We ran GGA-PBEsol on Ta [#229] (r2SCAN structure) and found that its mean Fermi velocity is 6.78 ×10⁵ m/s.
When YPtIn [#189] (r2SCAN structure) is calculated with r²SCAN, the mean Fermi velocity is 4.86 ×10⁵ m/s.
When Nb5Pd4As4 [#87] (r2SCAN structure) is calculated with r2SCAN + SOC, the mean Fermi velocity is 3.06 ×10⁵ m/s.
We ran HSE on AgTe3 [#229] (r2SCAN structure) (remark: without dispersion, so weakly bound layers or chains may lie too far apart; the lattice has imaginary phonons at 295 K in one or more functionals) and found that its mean Fermi velocity is 12.3 ×10⁵ m/s.
We ran HSE on Zr2CuGe4 [#63] (r2SCAN structure, axes c < a < b) and found that its mean Fermi velocity is 6.92 ×10⁵ m/s.
When Lu4Ni13C4 [Cmmm] (r2SCAN structure, axes c < a < b) is calculated with r²SCAN, the mean Fermi velocity is 2.37 ×10⁵ m/s.
When SrNi3Ge2 [#194] (r2SCAN structure) is calculated with LAK, the mean Fermi velocity is 6.30 ×10⁵ m/s.
We ran r²SCAN on CaNi2Ge2 [#139] (r2SCAN structure) and found that its mean Fermi velocity is 5.70 ×10⁵ m/s.
When CoGa3 [P42/mnm] (r2SCAN structure) is calculated with LAK, the mean Fermi velocity is 4.47 ×10⁵ m/s.
We ran GGA-PBEsol on PdSe [#84] (r2SCAN structure) (remark: its Fermi surface is small, so slight doping could change this greatly; it has a gap, or nearly one, in some functional, so may be no metal) and found that its mean Fermi velocity is 2.62 ×10⁵ m/s.
We ran LAK on SrIrGe3 [I4mm] (r2SCAN structure) and found that its mean Fermi velocity is 6.87 ×10⁵ m/s.
We ran LAK on PdIn [Pm-3m] (r2SCAN structure) and found that its mean Fermi velocity is 12.2 ×10⁵ m/s.
When Ta3Al2C [#213] (r2SCAN structure) is calculated with HSE, the mean Fermi velocity is 3.93 ×10⁵ m/s.
We ran r²SCAN on CaIrSi3 [#107] (r2SCAN structure) and found that its mean Fermi velocity is 6.33 ×10⁵ m/s.
We ran GGA-PBEsol on V3GeN [#63] (r2SCAN structure, axes a < c < b) (remark: a lower, magnetic state may exist) and found that its mean Fermi velocity is 2.75 ×10⁵ m/s.
We ran HSE on RbAu4In2 [#140] (r2SCAN structure) and found that its mean Fermi velocity is 9.77 ×10⁵ m/s.
When YNi3Ga2 [#191] (r2SCAN structure) is calculated with r2SCAN + SOC, the mean Fermi velocity is 4.88 ×10⁵ m/s.
When Zr5Sn3C [P63/mcm] (r2SCAN structure) is calculated with HSE, the mean Fermi velocity is 3.59 ×10⁵ m/s.
When Ca3Cu2Al7 [#166] (r2SCAN structure) is calculated with HSE, the mean Fermi velocity is 8.19 ×10⁵ m/s.
We ran GGA-PBEsol on LuAlSi [Cmcm] (r2SCAN structure, axes a < c < b) and found that its mean Fermi velocity is 7.19 ×10⁵ m/s.
We ran GGA-PBEsol on Lu3Ni6Si2 [#229] (r2SCAN structure) and found that its mean Fermi velocity is 2.36 ×10⁵ m/s.
We ran LAK on YB6 [#221] (r2SCAN structure) and found that its mean Fermi velocity is 10.8 ×10⁵ m/s.
We ran r²SCAN on AlB2-type CaGa2 (r2SCAN structure) (remark: the lattice has imaginary phonons at 295 K in one or more functionals) and found that its mean Fermi velocity is 6.73 ×10⁵ m/s.
We ran LAK on LuPtAl [#62] (r2SCAN structure, axes b < a < c) and found that its mean Fermi velocity is 5.96 ×10⁵ m/s.